Calculated properties

Within harmonic transition-state theory on r2SCAN+rVV10//rev-vdW-DF2, the reaction Mo(CH2CHCH2)Cp(CO)2* → Mo(CH2CHCH2)(CO)2* + (Cp)* on Mo(321) precovered with 10.8 O per nm² (1.67 nm² cell) (remark: the same calculation in rev-vdW-DF2 missed its lab check on clean surfaces' barriers; an adsorbed state may be short-lived; it may split as it lands; the barrier may be far too high, as the path may not begin at the reactant's lowest pose; the layer rearranges into a higher form than its reference, and a lower one may exist; the path may rise further; only an estimate, as no saddle converged; may be too fast, as any rise to the separated fragments isn't counted) is found to have a log₁₀ of the forward rate constant k$_f$ (s⁻¹) at 200 °C of 0.7, a log₁₀ of the forward rate constant k$_f$ (s⁻¹) at 300 °C of 2.1 and a log₁₀ of the forward rate constant k$_f$ (s⁻¹) at 400 °C of 3.1.
Within harmonic transition-state theory on optB88-vdW//rev-vdW-DF2, the reaction Si(CH3)(CHCH2)* → SiCHCH2* + CH3* on Al/Cu-terminated η2-CuAl(001) (axes b < c < a) (remark: the same calculation in rev-vdW-DF2 missed its lab check on barriers) is found to have a log₁₀ of the forward rate constant k$_f$ (s⁻¹) at 200 °C of 1.8, a log₁₀ of the forward rate constant k$_f$ (s⁻¹) at 300 °C of 3.7, a log₁₀ of the forward rate constant k$_f$ (s⁻¹) at 400 °C of 5.1 and a base-10 logarithm of the per-site reverse rate constant in s⁻¹ at 300 °C and unit coverages of 5.0.
the reaction SiH3N(CH3)2* → N(CH3)2* + SiH3* on Si-terminated CoSi2(111) precovered with 3.4 (EtCp) per nm² (1.49 nm² cell) was studied in harmonic transition-state theory on r2SCAN+rVV10//rev-vdW-DF2 (remark: the same calculation in rev-vdW-DF2 missed its lab check on clean surfaces' barriers; the layer has a lower arrangement that the search missed; may be too fast, as any rise to the separated fragments isn't counted), where its log₁₀ of the forward rate constant k$_f$ (s⁻¹) at 200 °C equals -5.9, its log₁₀ of the forward rate constant k$_f$ (s⁻¹) at 300 °C equals -3.2, its log₁₀ of the forward rate constant k$_f$ (s⁻¹) at 400 °C equals -1.3 and its log₁₀ of the reaction probability per gas-surface collision at 300 °C, without blocking by the layer equals -16.1.
the reaction SiH$_3$Cl* → SiH$_2$Cl* + H* on Co/Si-terminated CoSi(100) precovered with 1.9 (Cp) per nm² (1.56 nm² of surface per periodic cell) was studied in harmonic transition-state theory on rev-vdW-DF2 (remark: this method missed its lab check on clean surfaces' barriers; it may split as it lands), where its log₁₀ of the forward rate constant k$_f$ (s⁻¹) at 200 °C equals 9.0, its log₁₀ of the forward rate constant k$_f$ (s⁻¹) at 300 °C equals 9.8 and its log₁₀ of the forward rate constant k$_f$ (s⁻¹) at 400 °C equals 10.4.
Within harmonic transition-state theory on RPBE//rev-vdW-DF2, PtF$_2$* → PtF* + F* on Pt(111) is found to have a log₁₀ of the forward rate constant k$_f$ (s⁻¹) at 200 °C of 12.6, a log₁₀ of the forward rate constant k$_f$ (s⁻¹) at 300 °C of 12.7, a log₁₀ of the forward rate constant k$_f$ (s⁻¹) at 400 °C of 12.8 and a base-10 logarithm of the per-site reverse rate constant in s⁻¹ at 300 °C and unit coverages of 9.5.
Within harmonic transition-state theory on rev-vdW-DF2, the reaction SiH$_3$CH$_3$* → SiH$_2$CH$_3$* + H* on Si-terminated Mo$_3$Si(110) precovered with 7.4 CH$_3$ per nm² (1.35 nm² of surface per periodic cell) (remark: this method missed its lab check on clean surfaces' barriers; the layer rearranges into a higher form than its reference, and a lower one may exist; the layer has a lower arrangement that the search missed) is found to have a log₁₀ of the forward rate constant k$_f$ (s⁻¹) at 200 °C of 10.8, a log₁₀ of the forward rate constant k$_f$ (s⁻¹) at 300 °C of 11.2 and a log₁₀ of the forward rate constant k$_f$ (s⁻¹) at 400 °C of 11.5.
Within harmonic transition-state theory on optB88-vdW//rev-vdW-DF2, the reaction SiH2I2* → SiHI2* + H* on Si-terminated C54-TiSi2(111) precovered with 8.8 Si per nm² (1.36 nm² cell) (remark: the same calculation in rev-vdW-DF2 missed its lab check on clean surfaces' barriers) is found to have a log₁₀ of the forward rate constant k$_f$ (s⁻¹) at 200 °C of 4.5, a log₁₀ of the forward rate constant k$_f$ (s⁻¹) at 300 °C of 5.9, a log₁₀ of the forward rate constant k$_f$ (s⁻¹) at 400 °C of 7.0, a base-10 logarithm of the per-site reverse rate constant in s⁻¹ at 300 °C and unit coverages of 1.1 and a log10 of the reaction probability per incident gas molecule at 300 °C of -5.5.
the reaction C2H6* → 2 CH3* on Mo/Si-terminated tetragonal MoSi2(110) was studied in harmonic transition-state theory on RPBE//rev-vdW-DF2 (remark: the reactant is unbound in this method, so this means little), where its log₁₀ of the forward rate constant k$_f$ (s⁻¹) at 200 °C equals -17.8, its log₁₀ of the forward rate constant k$_f$ (s⁻¹) at 300 °C equals -12.6 and its log₁₀ of the forward rate constant k$_f$ (s⁻¹) at 400 °C equals -8.9.
Within harmonic transition-state theory on optB88-vdW//rev-vdW-DF2, the reaction of adsorbed H$_2$O with adsorbed oxygen to form 2 adsorbed OH on Ru(10$\bar{1}$5) carrying 8.9 preadsorbed O atoms per nm² (1.35 nm² of surface per periodic cell) (remark: the same calculation in rev-vdW-DF2 missed its lab check on clean surfaces' barriers; the layer rearranges into a higher form than its reference, and a lower one may exist; the search may have missed a lower arrangement of the layer) is found to have a log₁₀(k$_1$/s⁻¹), forward step, per site with θ = 1 for each adsorbed reactant, T = 200 °C of 9.3, a log₁₀(k$_1$/s⁻¹), forward step, per site with θ = 1 for each adsorbed reactant, T = 300 °C of 9.9, a log₁₀(k$_1$/s⁻¹), forward step, per site with θ = 1 for each adsorbed reactant, T = 400 °C of 10.3 and a base-10 logarithm of the per-site reverse rate constant in s⁻¹ at 300 °C and unit coverages of 8.8.
the reaction W((CH3)3CN)2(N(CH3)2)2* → W((CH3)3CN)(N(CH3)2)2* + (CH3)3CN* on W(110) was studied in harmonic transition-state theory on RPBE//rev-vdW-DF2, where its log₁₀ of the forward rate constant k$_f$ (s⁻¹) at 200 °C equals 10.4, its log₁₀ of the forward rate constant k$_f$ (s⁻¹) at 300 °C equals 10.9, its log₁₀ of the forward rate constant k$_f$ (s⁻¹) at 400 °C equals 11.3, its base-10 logarithm of the per-site reverse rate constant in s⁻¹ at 300 °C and unit coverages equals -8.3 and its log10 of the reaction probability per incident gas molecule at 300 °C equals -7.1.
the elementary step SiH$_3$N(C(CH$_3$)(NCH$_3$))(CH$_3$)* → H* + SiH$_2$N(C(CH$_3$)(NCH$_3$))(CH$_3$)* on Ni/Si-terminated NiSi(010), axis setting b < a < c was studied in harmonic transition-state theory on optB88-vdW//rev-vdW-DF2 (remark: the same calculation in rev-vdW-DF2 missed its lab check on barriers; it probably has a faster way to split), where its log₁₀ of the forward rate constant k$_f$ (s⁻¹) at 200 °C equals 12.6, its log₁₀ of the forward rate constant k$_f$ (s⁻¹) at 300 °C equals 12.6, its log₁₀ of the forward rate constant k$_f$ (s⁻¹) at 400 °C equals 12.6, its base-10 logarithm of the per-site reverse rate constant in s⁻¹ at 300 °C and unit coverages equals 5.3 and its log10 of the reaction probability per incident gas molecule at 300 °C equals 0.0.
Within harmonic transition-state theory on rev-vdW-DF2, the reaction Zr(C2H5)Cp2Cl* → Zr(C2H4)Cp2Cl* + H* on Al-terminated D023-ZrAl3(110) (remark: this method missed its lab check on barriers) is found to have a log₁₀ of the forward rate constant k$_f$ (s⁻¹) at 200 °C of 3.6, a log₁₀ of the forward rate constant k$_f$ (s⁻¹) at 300 °C of 5.0, a log₁₀ of the forward rate constant k$_f$ (s⁻¹) at 400 °C of 6.1 and a base-10 logarithm of the per-site reverse rate constant in s⁻¹ at 300 °C and unit coverages of 4.0.
Within harmonic transition-state theory on r2SCAN+rVV10//rev-vdW-DF2, Al(CH3)3F* + RuF4* -> Al(CH3)2F* + Ru(CH3)F4* on Al/Ru-terminated RuAl (110) (remark: the same calculation in rev-vdW-DF2 missed its lab check on barriers; a bond is so stretched that an adsorbate may be little more than its pieces; the energy of spin polarization is rev-vdW-DF2's; the path may not begin at the reactant's pose; the slab's lower magnetic state isn't used; further bonds break past the saddle) is found to have a log₁₀(k$_1$/s⁻¹), forward step, per site with θ = 1 for each adsorbed reactant, T = 200 °C of 3.5, a log₁₀(k$_1$/s⁻¹), forward step, per site with θ = 1 for each adsorbed reactant, T = 300 °C of 5.2 and a log₁₀(k$_1$/s⁻¹), forward step, per site with θ = 1 for each adsorbed reactant, T = 400 °C of 6.5.
Within harmonic transition-state theory on rev-vdW-DF2, bond scission in SiH$_3$* yielding SiH$_2$* + H* on Si-terminated HfSi(210) (axes chosen so that b < c < a) (remark: this method missed its lab check on barriers) is found to have a log₁₀ of the forward rate constant k$_f$ (s⁻¹) at 200 °C of 11.2, a log₁₀ of the forward rate constant k$_f$ (s⁻¹) at 300 °C of 11.6, a log₁₀ of the forward rate constant k$_f$ (s⁻¹) at 400 °C of 11.8 and a base-10 logarithm of the per-site reverse rate constant in s⁻¹ at 300 °C and unit coverages of 11.4.
Within harmonic transition-state theory on optB88-vdW//rev-vdW-DF2, the reaction Ir(CH2CHCHCH2)(Cp)* → Ir(CH2CHCHCH2)* + (Cp)* on Ir(111) precovered with 7.4 O per nm² (1.61 nm² cell) (remark: the same calculation in rev-vdW-DF2 missed its lab check on clean surfaces' barriers; DFT didn't follow the whole path; may be too fast, as any rise to the separated fragments isn't counted) is found to have a log₁₀ of the forward rate constant k$_f$ (s⁻¹) at 200 °C of 2.1, a log₁₀ of the forward rate constant k$_f$ (s⁻¹) at 300 °C of 4.1 and a log₁₀ of the forward rate constant k$_f$ (s⁻¹) at 400 °C of 5.6.
Within harmonic transition-state theory on r2SCAN+rVV10//rev-vdW-DF2, the reaction SiH3Cl* → SiH2Cl* + H* on Si-terminated PtSi(011) (axes b < a < c) precovered with 3.8 CH2CHCH2 per nm² (1.58 nm² cell) (remark: the same calculation in rev-vdW-DF2 missed its lab check on clean surfaces' barriers) is found to have a log₁₀ of the forward rate constant k$_f$ (s⁻¹) at 200 °C of 2.0, a log₁₀ of the forward rate constant k$_f$ (s⁻¹) at 300 °C of 3.6, a log₁₀ of the forward rate constant k$_f$ (s⁻¹) at 400 °C of 4.7, a base-10 logarithm of the per-site reverse rate constant in s⁻¹ at 300 °C and unit coverages of 0.6 and a log₁₀ of the reaction probability per gas-surface collision at 300 °C, without blocking by the layer of -8.4.
the dissociation step *CH$_3$OH → *CH$_3$ + *OH on the (100) facet of HfN terminated by both Hf and N was studied in harmonic transition-state theory on RPBE//rev-vdW-DF2, where its log₁₀ of the forward rate constant k$_f$ (s⁻¹) at 200 °C equals 5.9, its log₁₀ of the forward rate constant k$_f$ (s⁻¹) at 300 °C equals 7.3, its log₁₀ of the forward rate constant k$_f$ (s⁻¹) at 400 °C equals 8.2, its base-10 logarithm of the per-site reverse rate constant in s⁻¹ at 300 °C and unit coverages equals -15.5 and its log10 of the reaction probability per incident gas molecule at 300 °C equals -6.7.
CCHCCCHCHCC* dissociation into CCCHCHCC* and CHC* on Rh(100) was studied in harmonic transition-state theory on RPBE//rev-vdW-DF2 (remark: the barrier may be too low, as DFT didn't follow the whole path), where its log₁₀ of the forward rate constant k$_f$ (s⁻¹) at 200 °C equals 2.8, its log₁₀ of the forward rate constant k$_f$ (s⁻¹) at 300 °C equals 4.7, its log₁₀ of the forward rate constant k$_f$ (s⁻¹) at 400 °C equals 6.0 and its base-10 logarithm of the per-site reverse rate constant in s⁻¹ at 300 °C and unit coverages equals 1.7.
Within harmonic transition-state theory on optB88-vdW//rev-vdW-DF2, SiCl$_4$* → SiCl$_3$* + Cl* on CsCl-type RuSi(110), Ru/Si termination, 2.1 C(CH2)3 per nm² precoverage (0.97 nm² cell, tmm: trimethylenemethane) (remark: the same calculation in rev-vdW-DF2 missed its lab check on clean surfaces' barriers; may be too fast, as any rise to the separated fragments isn't counted; DFT didn't follow the whole path) is found to have a log₁₀ of the forward rate constant k$_f$ (s⁻¹) at 200 °C of 4.8, a log₁₀ of the forward rate constant k$_f$ (s⁻¹) at 300 °C of 6.1, a log₁₀ of the forward rate constant k$_f$ (s⁻¹) at 400 °C of 7.1 and a log₁₀ of the reaction probability per gas-surface collision at 300 °C, without blocking by the layer of -4.2.
the reaction SiI2OC(CH3)(CHC(CH3)(O))* → acac* + SiI2* on Sc/Si-terminated ScSi(010) (axes c < a < b) (acac: acetylacetonate) was studied in harmonic transition-state theory on optB88-vdW//rev-vdW-DF2 (remark: the same calculation in rev-vdW-DF2 missed its lab check on barriers; only an estimate, as no saddle converged; a reactant or product has no intact minimum; further bonds break past the saddle), where its log₁₀ of the forward rate constant k$_f$ (s⁻¹) at 200 °C equals 9.5, its log₁₀ of the forward rate constant k$_f$ (s⁻¹) at 300 °C equals 10.0 and its log₁₀ of the forward rate constant k$_f$ (s⁻¹) at 400 °C equals 10.4.
the reaction Sc(Me-amd)Cp2* → Sc(cyclo[CCHCHCHCH])(Me-amd)(Cp)* + H* on Al/Sc-terminated Al3Sc(111) precovered with 6.9 H per nm² (2.03 nm² cell, Me-amd: N,N'-dimethylacetamidinate) was studied in harmonic transition-state theory on optB88-vdW//rev-vdW-DF2 (remark: the same calculation in rev-vdW-DF2 missed its lab check on clean surfaces' barriers; the surface itself rearranges; the search may have missed a lower arrangement of the layer; may be too fast, as any rise to the separated fragments isn't counted), where its log₁₀ of the forward rate constant k$_f$ (s⁻¹) at 200 °C equals 1.0, its log₁₀ of the forward rate constant k$_f$ (s⁻¹) at 300 °C equals 3.0, its log₁₀ of the forward rate constant k$_f$ (s⁻¹) at 400 °C equals 4.4 and its log₁₀ of the reaction probability per gas-surface collision at 300 °C, without blocking by the layer equals -6.5.
AlH(CH$_3$)$_2$* ⟶ AlH(CH$_3$)* + CH$_3$* on Al/Ni-terminated NiAl(110) with a CH$_2$CHCH$_2$ areal density of 3.2 per nm² (0.94 nm² of surface per periodic cell) was studied in harmonic transition-state theory on RPBE//rev-vdW-DF2 (remark: the saddle has no imaginary mode on a rigid slab), where its log₁₀ of the forward rate constant k$_f$ (s⁻¹) at 200 °C equals 7.9, its log₁₀ of the forward rate constant k$_f$ (s⁻¹) at 300 °C equals 8.8, its log₁₀ of the forward rate constant k$_f$ (s⁻¹) at 400 °C equals 9.4, its base-10 logarithm of the per-site reverse rate constant in s⁻¹ at 300 °C and unit coverages equals 7.7 and its log₁₀ of the reaction probability per gas-surface collision at 300 °C, without blocking by the layer equals -6.9.
Within harmonic transition-state theory on RPBE//rev-vdW-DF2, the reaction SiBr3CH3* → SiBr2CH3* + Br* on Si-terminated Mo5Si3(110) (remark: an adsorbed state has a lower form, perhaps behind a barrier; DFT didn't follow the whole path; the reactant is unbound in this method, so this means little) is found to have a log₁₀ of the forward rate constant k$_f$ (s⁻¹) at 200 °C of 3.8, a log₁₀ of the forward rate constant k$_f$ (s⁻¹) at 300 °C of 5.3 and a log₁₀ of the forward rate constant k$_f$ (s⁻¹) at 400 °C of 6.4.
the reaction SiH2I2* → SiH2I* + I* on Si-terminated NiSi2(111) precovered with 7.8 Cl per nm² (1.15 nm² cell) was studied in harmonic transition-state theory on RPBE//rev-vdW-DF2 (remark: the barrier may be too high, as the path starts above the reactants' lowest state; the surface itself rearranges; the layer rearranges into a higher form than its reference, and a lower one may exist; the reactant is unbound in this method, so this means little), where its log₁₀ of the forward rate constant k$_f$ (s⁻¹) at 200 °C equals -33.1, its log₁₀ of the forward rate constant k$_f$ (s⁻¹) at 300 °C equals -25.3 and its log₁₀ of the forward rate constant k$_f$ (s⁻¹) at 400 °C equals -19.8.
the reaction TiI4* + H* → TiI3* + HI* on Al-terminated γ-TiAl(110) precovered with 8.8 H per nm² (1.37 nm² of surface per periodic cell) was studied in harmonic transition-state theory on optB88-vdW//rev-vdW-DF2 (remark: the same calculation in rev-vdW-DF2 missed its lab check on clean surfaces' barriers; the barrier may be too high, as the path starts above the reactants' lowest state; the layer rearranges into a higher form than its reference, and a lower one may exist; the path's real top is probably higher; only an estimate, as no saddle converged; may be too fast, as any rise to the separated fragments isn't counted), where its log₁₀(k$_1$/s⁻¹), forward step, per site with θ = 1 for each adsorbed reactant, T = 200 °C equals -13.1, its log₁₀(k$_1$/s⁻¹), forward step, per site with θ = 1 for each adsorbed reactant, T = 300 °C equals -8.4 and its log₁₀(k$_1$/s⁻¹), forward step, per site with θ = 1 for each adsorbed reactant, T = 400 °C equals -5.1.
the reaction Ti(CH3)Cl3* → Ti(CH2)Cl3* + H* on Al-terminated Al3Ti(110) precovered with 3.6 CH3CH(CH2)CH3 per nm² (1.4 nm² cell) was studied in harmonic transition-state theory on rev-vdW-DF2 (remark: this method missed its lab check on clean surfaces' barriers; a lower path may have been missed; may be too fast, as any rise to the separated fragments isn't counted), where its log₁₀ of the forward rate constant k$_f$ (s⁻¹) at 200 °C equals -2.0, its log₁₀ of the forward rate constant k$_f$ (s⁻¹) at 300 °C equals 0.5, its log₁₀ of the forward rate constant k$_f$ (s⁻¹) at 400 °C equals 2.2 and its log₁₀ of the reaction probability per gas-surface collision at 300 °C, without blocking by the layer equals -11.3.
Within harmonic transition-state theory on r2SCAN+rVV10//rev-vdW-DF2, the reaction AlCpI* → Al(Cp)* + I* on Al/Cu-terminated θ-CuAl2(101) (remark: the same calculation in rev-vdW-DF2 missed its lab check on barriers) is found to have a log₁₀ of the forward rate constant k$_f$ (s⁻¹) at 200 °C of 10.2, a log₁₀ of the forward rate constant k$_f$ (s⁻¹) at 300 °C of 10.6, a log₁₀ of the forward rate constant k$_f$ (s⁻¹) at 400 °C of 10.9 and a base-10 logarithm of the per-site reverse rate constant in s⁻¹ at 300 °C and unit coverages of 7.2.
the reaction NbCp2* → Nb(cyclo[CCHCHCHCH])(Cp)* + H* on Si-terminated NbSi2(10-12) was studied in harmonic transition-state theory on RPBE//rev-vdW-DF2 (remark: an adsorbate's ring lies on the surface, and has nearly left its metal), where its log₁₀ of the forward rate constant k$_f$ (s⁻¹) at 200 °C equals 12.9, its log₁₀ of the forward rate constant k$_f$ (s⁻¹) at 300 °C equals 13.0 and its log₁₀ of the forward rate constant k$_f$ (s⁻¹) at 400 °C equals 13.1.
Within harmonic transition-state theory on r2SCAN+rVV10//rev-vdW-DF2, Ta(CH$_3$)$_3$(NH)Cl$_2$* dissociation into Ta(CH$_3$)$_3$Cl$_2$* + NH* on the nitrogen-terminated (10$\bar{1}$1) surface of ε-TaN (remark: the same calculation in rev-vdW-DF2 missed its lab check on barriers; no saddle, and the path may rise further) is found to have a log₁₀ of the forward rate constant k$_f$ (s⁻¹) at 200 °C of -8.3, a log₁₀ of the forward rate constant k$_f$ (s⁻¹) at 300 °C of -4.5, a log₁₀ of the forward rate constant k$_f$ (s⁻¹) at 400 °C of -1.9 and a base-10 logarithm of the per-site reverse rate constant in s⁻¹ at 300 °C and unit coverages of -15.0.
the Ni(111)-mediated cleavage BH$_2$OCH(CH$_2$N(CH$_3$)$_2$)(CH$_3$)_ads → dmap_ads + BH$_2$_ads (dmap: 1-dimethylamino-2-propoxide) was studied in harmonic transition-state theory on optB88-vdW//rev-vdW-DF2 (remark: the same calculation in rev-vdW-DF2 missed its lab check on barriers; a lower, chelated state may have been missed), where its log₁₀ of the forward rate constant k$_f$ (s⁻¹) at 200 °C equals 1.9, its log₁₀ of the forward rate constant k$_f$ (s⁻¹) at 300 °C equals 3.8 and its log₁₀ of the forward rate constant k$_f$ (s⁻¹) at 400 °C equals 5.2.